compound & space group & system & theory & remark & result \\
\hline
trigonal Pb$_3$Hg$_5$Se$_8$ & #156 & - & PET-OMAD-S (machine-learned potential) & without LO-TO splitting & highest Γ-point phonon frequency 174 cm^-1 \\
monoclinic Cu$_2$HgPbSe$_2$Te$_2$ & #5 & ε_[001] = -1%, uniaxial & PET-MAD-S 1.6 (machine-learned potential) & - & strain energy per atom 0.225 meV per atom; σ$_{uniaxial}$ (tensile > 0) -0.257 GPa \\
orthorhombic CaLaGaPb & #38 & - & HSE06 & - & average DOS within approximately ±0.2 eV of the Fermi level 0.398 states/eV per atom; avg. Fermi velocity v$_F$ 4.201 10⁵ m/s; G$_{VRH}$ 29.98 GPa; VRH Young's modulus 74.33 GPa; ν (Hill average) 0.239; longitudinal sound speed in the polycrystalline material 3.742 km s⁻¹ \\
cytosine monohydrate (C$_4$H$_7$N$_3$O$_2$) & #14 & - & LDA & doubtful: it includes the strain energy of another functional's geometry & ΔH$_f$ -0.4 eV atom⁻¹ \\